Within HSE06, a near-interfacial H_i defect in the SiO$_{2}$-on-4H-SiC(11$\bar{2}$0) structure (z = 4.3 Å into a-SiO$_{2}$ (z = 0 at interface 1), nearest bonded atoms 1 O at q = +1 and 1 Si at q = -1) (remark: one site in one model; its rebonding leaves an atom further out short of a bond; the H stays a proton, with its electrons on the stack's own atoms; this method missed its lab check) is found to have an isotropic Si-29 hyperfine coupling of the atom with the most spin (charge state 0) of -891.6 MHz.